According to HSE06 ΔSCF on r²SCAN+rVV10 geometries, an S atom (bonded to H and C, and to Zn of the surface) of intact adsorbed EtSH on bare wurtzite ZnO(10-10) (coverage 0.75 per nm²) (remark: its lab check passed, but had no case like this; at best metastable, as a reacted form is lower) has a S 2p3/2 core ionization energy (relative to the vacuum level of the surface with no adsorbate, calibrated using one experimental peak) of 169.64 eV.